Simulation summary

Q: What does r²SCAN+rVV10 give for one In atom on a free-standing octahedral (1T) HfS$_2$ monolayer missing one S atom from the upper face and a nearest S atom from the lower face (where it lands)?
A: The electrons lost by In according to Bader charge analysis is 0.34 e and the shortest In-Hf distance is 3.37 Å.

Task: estimate the r²SCAN+rVV10 result for the polar Pca2₁ phase of ZrO$_2$ with 6.25 cat.% Lu and compensating vacancies on 1.56% of O sites ((001) film at 0% biaxial strain, one quasi-random Zr30Lu2O63 cell) (remark: not checked against measurements).
Answer: a lattice parameter 5.274 Å, lattice constant b 5.071 Å and lattice parameter c 5.106 Å

Q: What does rev-vdW-DF2//r²SCAN+rVV10 give for the reaction GeH4(g) → GeH3* + H* (dissociative adsorption) at neighbouring atoms of two dimers in one row (bare Si and bare Si) on 2×1 reconstruction of the clean Si(001) surface (2.36 nm² cell) (remark: not checked against measurements; other bonds change too; the product isn't quite the equation's)?
A: The energy of reaction, from isolated reactants to product is -1.62 eV.

Q: What does DD-PBE0 give for N on O's site in amorphous InGaZnO4 (at an O site originally bonded to Zn at 1.91 Å, In at 2.16 Å, In at 2.16 Å, In at 2.29 Å) (remark: a learned potential made the glass; not checked against measurements, and a related check on crystals missed; one site in one model)?
A: The reaction energy for filling the oxygen vacancy with ½N$_2$ (charge state 0 → -1, Fermi level at the CBM, negative if favorable) is -0.15 eV and the reaction energy for filling the oxygen vacancy with ½N$_2$ (charge state +2 → -1, Fermi level at the CBM, negative if favorable) is -1.87 eV.

Task: estimate the r²SCAN+rVV10 result for a surface Si atom (bonded to 3 Co and 3 Si, and to F of the adsorbate; 0.1 Å above the adsorbate-free surface's top heavy atom) beside reacted hexafluorobutadiene (split into C4F5 (on Co and Si) and F (on Si)) on clean CoSi$_2$(111) with the surface stacking sequence Si/Co/Si (coverage 0.91 per nm²) (remark: other products may be lower).
Answer: shortest Si–Co bond length 2.30 Å, longest Si-Co bond distance 2.32 Å, minimum bond distance r$_{min}$(Si–Si) 2.57 Å, d$_{max}$(Si–Si) 2.59 Å and distance from surface Si to the bonded F atom of the adsorbate 1.60 Å

Q: What does ωB97X-D3(BJ) give for gaseous Pd(hfac) (name: (hexafluoroacetylacetonato)palladium)?
A: The Pd–O distance (center to ligand) is 2.085 Å and the oxygen–palladium–oxygen angle is 94 degrees.

Task: estimate the r²SCAN+rVV10 result for the etch step HCl(g) → Cl (on 4 Ni) + H (on 2 Ni) (HCl breaking its H-Cl bond) on clean Ni(100) surface (0.96 nm² cell).
Answer: change in zero-point energy from the separated reactants to the product 0.01 eV

Q: What does HISS give for interstitial hydrogen close to the interface between Al$_2$O$_3$ and Al$_{0.25}$Ga$_{0.75}$N(0001) (2.4 Å into the amorphous Al2O3 from interface 1, the Ga face, (0001), of Al0.25Ga0.75N against Al2O3, bonded to 1 O at charge +1, bonded to 3 Al at charge -1) (remark: one site in one model; its depth differs with its charge; the same calculation in HSE06 missed its lab check)?
A: The ε(+1/-1) − E$_{VBM}$, Al$_{0.25}$Ga$_{0.75}$N is 3.48 eV.

Task: estimate the DFT-r2SCAN result for an In atom (bonded to 5 O and 1 H; to 6 O without the defect; 2.07 Å from the defect) at an O vacancy holding one H (charge +1; as H on metal; the missing O was bonded to 2 In and 1 Ga; nearest metals In at 2.1 Å, In at 2.1 Å, Ga at 2.8 Å, Zn at 3.7 Å and Ga at 3.9 Å) in amorphous indium gallium zinc oxide with an atomic ratio of In:Ga:Zn = 2:1:1 (remark: such values missed their lab check, which had only other elements; a learned potential made the glass; includes a lasting rearrangement of the glass).
Answer: ¹¹⁵In C_Q 170 MHz and electric-field-gradient (EFG) asymmetry η 0.56

Q: What does PBE0-D3(BJ)/SMD//B3LYP-D4 with 12 explicit outer waters give for the aqueous half-reaction [SnCl2(OH)2(H2O)2] + 2 H⁺ + 2 e⁻ ⇌ [SnCl2(H2O)2] + 2 H2O (remark: the method's mean absolute error on like measurements is 0.19 V)?
A: The standard potential E° vs. SHE is 0.24 V.

Task: estimate the HSE06 ΔSCF on r²SCAN+rVV10 geometries result for a surface N atom (bonded to 2 H and Si, and to Hf of the adsorbate; 0.2 Å above the adsorbate-free surface's top heavy atom) beside the adsorbed product of the step N-H* + Hf(NEt2)4 → N-Hf(NEt2)3* + HNEt2 on β-Si$_3$N$_4$(0001) (6.0 NH$_2$/nm², 6.0 NH/nm²) (coverage 0.67 per nm²) (remark: its lab check passed, but had no case like this; the product may have lower forms).
Answer: BE(N 1s) relative to E$_{vac}$ of the surface prior to adsorption (single-line experimental calibration) 402.54 eV and ΔBE(N 1s) vs. the substrate peak 2.10 eV

Q: What does r²SCAN+rVV10 give for Ca/V co-substituted AlN in the layered hexagonal phase, kept flat, with cation-site fractions of 8.33% and 4.17%, respectively (stress-free, one quasi-random Al42Ca4V2N48 cell)?
A: The average volume per cation is 20.44 Å3 and the ratio of lattice constants c/a is 1.263.

Q: What does LAK on r²SCAN geometries give for an H atom (neighbours Zn at 1.69 Å (which has 3 O), In at 1.98 Å (5 O); nearest O at 2.82 and 2.91 Å) at an O vacancy holding one H (charge +1; as H on metal; the missing O was bonded to 3 In and 1 Zn; nearest metals Zn at 1.9 Å, In at 2.2 Å, In at 2.6 Å, In at 2.7 Å and Zn at 2.7 Å) in amorphous InZnO_x (In/Zn = 1/1) (remark: such values missed their lab check, which had only other elements; a learned potential made the glass)?
A: The C_Q(²H) is 0.045 MHz and the electric-field-gradient (EFG) asymmetry η is 0.60.

Task: estimate the ωB97M-V//ωB97X-D3(BJ) result for the gas-phase dissociation Si(OMe)3(OAc)⁺ → Si(OMe)3 + OAc⁺ (rearranged) (remark: not checked against measurements).
Answer: energy of dissociation at 0 K 3.81 eV

Task: estimate the rev-vdW-DF2 result for SiCl$_2$I$_2$ adsorbed at the (011) face of IrSi with Si termination (axis convention b < a < c) (remark: this method missed its lab check on binding energies).
Answer: adsorption free energy in the harmonic approximation at 200 °C and 10 Pa 0.49 eV, adsorption free energy in the harmonic approximation at 300 °C and 10 Pa 0.74 eV and adsorption free energy in the harmonic approximation at 400 °C and 10 Pa 1.00 eV

Task: estimate the r²SCAN+rVV10//rev-vdW-DF2 result for the reaction Mo(PhEt)2* → Mo(cyclo[C(CHCH3)CHCHCHCHCH])(PhEt)* + H* on Mo(110) precovered with 9.1 O per nm² (1.75 nm² cell, PhEt: ethylbenzene) (remark: the same calculation in rev-vdW-DF2 missed its lab check on clean surfaces' barriers; it binds differently on the clean surface; the clean surface's cell may differ in width).
Answer: coverage-induced shift of the transition-state energy from its clean-surface value, both relative to the gas phase 0.83 eV

Task: estimate the DFT-PBEsol result for polar orthorhombic (Pca21) HfO2 with Sn on 6.25% of the cation sites and uncompensated vacancies on 1.56% of the O sites (stress-free, one quasi-random Hf30Sn2O63 cell, uniform polarization reversal through the tetragonal structure) (remark: not checked against measurements; the tetragonal structure is distorted).
Answer: activation barrier for ferroelectric switching 68.0 meV per formula unit, relative energy of the reversed state (initial state = 0, dopants not redistributed) 28.0 meV per formula unit and spontaneous polarisation along c, taken as half the switched charge 49.2 μC/cm2

Task: estimate the DD-RSH-CAM result for the $\mathrm{Cr_{In}}$ defect in bixbyite diindium trioxide (space group Ia$\bar{3}$, No. 206) (on the 24d site with 6 O neighbours at a mean 2.19 Å) (remark: this charge state isn't settled).
Answer: d$_{NN}$(Cr–O) at q = +2 1.83 Å, Δr(Cr) from the lattice site, q = +2 0.19 Å, d$_{NN}$(Cr–O) at q = +1 1.90 Å, Δr(Cr) from the lattice site, q = +1 0.02 Å, d$_{NN}$(Cr–O) at q = 0 2.03 Å and Δr(Cr) from the lattice site, q = 0 0.04 Å

Q: What does r²SCAN-D4//ωB97X-D3(BJ) give for the gas-phase dissociative electron attachment e⁻ + SnH2(NMe2)2 → SnH(NMe2)2 + H⁻ (remark: not checked against measurements)?
A: The thermodynamic threshold (T = 0 K) is 2.01 eV.

Task: estimate the optB88-vdW//rev-vdW-DF2 result for the reaction CH3CHCH* → CH3CCH* + H* on W(110) (remark: the same calculation in rev-vdW-DF2 missed its lab check; the saddle is mainly another motion than the bond's breaking).
Answer: E$_{TS}$ − E$_{IS}$, with the adsorbed reactant as initial state 0.08 eV

Q: What does rev-vdW-DF2 give for an ordered monolayer of the alkyne C10H18 (R-C≡CH → RCC* + ½ H2, R = octyl) on bare Cu(100) surface (3.94 molecules per nm², 1 per cell)?
A: The number of gauche defects in the chains is 0 per cell, the average number of bonds between adsorbate and surface, N$_b$ is 6 per molecule and the average adsorbate–substrate bond length d(C–Cu) is 2.13 Å.

Task: estimate the r²SCAN on r²SCAN+rVV10 geometries result for a freestanding (011)-oriented ZrO$_2$ thin film 8 cation layers thick, cut from the ferroelectric orthorhombic Pca2_1 phase (polar axis c, 1×2 cell, with 3 × (F⁻ added on the positive face and O replaced by F on the negative face) per 76 Å² cell) (remark: not checked against measurements; includes the effect of the field from its faces' net charge; it may have no barrier to the lower form; rough, as the bare film leaves this phase; only metastable).
Answer: total-energy change from the pristine slab per charge pair introduced at the surfaces, with HF as reactant and H$_2$O as product (negative = exothermic) -2.043 eV

Task: estimate the ωB97M-V/SMD//B3LYP-D4 result for aqueous-phase scission of the indium–nitrogen bond in In(OH)$_2$(H$_2$O)-NHIn(OH)$_2$(H$_2$O) (a molecular model for InN) by HCl (3 further explicit waters, etchant at 1 mol/L, its parts already together, a path on which the metal first binds the new group) (remark: this method missed its lab check; no saddle was found, so a constrained structure stands in for it; includes the metal's uptake of water; the metal may hold too few waters; forms with a further bridge, which can be much lower, were left out).
Answer: G$_{rel}$ of the 1st TS (forming In–Cl bond, 25 °C, zero at separated reactants) -61.7 kJ mol⁻¹

Q: What does rev-vdW-DF2 give for subsurface N interstitial at the Al-terminated Al$_3$Ta(110) surface (1.4 N atoms/nm², most stable site 2.15 to 4.3 Å deep)?
A: The ν$_{min}$(N) (lowest of 3 modes, fixed host) is 441 cm⁻¹, the N vib. freq. (fixed host, 2nd highest of 3 modes) is 454 cm⁻¹ and the vibrational wavenumber of N in the frozen host (highest of its three modes) is 490 cm⁻¹.